Simulation summary

compound, system, theory, remark, highest filled level relative to the polar Pca21 phase's (aligned at the anions) [eV], lowest empty level relative to the polar Pca21 phase's (aligned at the anions) [eV]
antipolar o-ZrO2 (Pbca) with 3.12% of cation sites occupied by Si and 3.12% by Ti, "0 GPa, Zr30SiTiO64 quasirandom supercell, single configuration", HSE06 on r2SCAN+rVV10 geometries, not checked against measurements; the polar phase is strongly distorted, 0.07, -0.19
tetragonal (P42/nmc) Hf0.5Zr0.5O2 with Sc on 9.38% of the cation sites and P on 9.38% of the cation sites, "stress-free, one quasi-random Hf13Zr13Sc3P3O64 cell", HSE06 on r2SCAN+rVV10 geometries, "not checked against measurements; the tetragonal cell is distorted, and is tetragonal only on average", -0.30, -0.06
P42/nmc Hf0.5Zr0.5O2 with 1.56% of the anion sites occupied by N and 1.56% by F, "0 GPa, Hf16Zr16O62NF quasirandom supercell, single configuration", HSE06 on r2SCAN+rVV10 geometries, not checked against measurements, 0.02, 0.07
tetragonal (P42/nmc) ZrO2 co-doped with 3.12 at.% Mg and 3.12 at.% W (cation basis), "0 GPa, Zr30MgWO64 quasirandom supercell, single configuration", HSE06 on r2SCAN+rVV10 geometries, not checked against measurements, -0.20, 0.39
monoclinic (P21/c) ZrO2 with Y on 6.25% of the cation sites and W on 3.12% of the cation sites, "stress-free, one quasi-random Zr29Y2WO64 cell", HSE06 on r2SCAN+rVV10 geometries, not checked against measurements, -0.02, -0.08
"(Ca,Mo)-codoped HfO2 in the non-polar Pbcn phase, with Ca on 3.12% and Mo on 3.12% of cation sites", "0 GPa, Hf30CaMoO64 quasirandom supercell, single configuration", HSE06 on r2SCAN+rVV10 geometries, not checked against measurements, -0.36, 0.26
tetragonal (P42/nmc) HfO2 co-doped with 6.25 at.% Y and 6.25 at.% V (cation basis), "0 GPa, Hf28Y2V2O64 quasirandom supercell, single configuration", HSE06 on r2SCAN+rVV10 geometries, "not checked against measurements; the tetragonal cell is distorted, and is tetragonal only on average", -0.11, 0.63
monoclinic (P21/c) Hf0.25Zr0.75O2 with La on 12.5% of the cation sites and compensating vacancies on 3.12% of the O sites, "stress-free, one quasi-random Zr21Hf7La4O62 cell", HSE06 on r2SCAN+rVV10 geometries, not checked against measurements; the polar phase is strongly distorted, -0.10, -0.14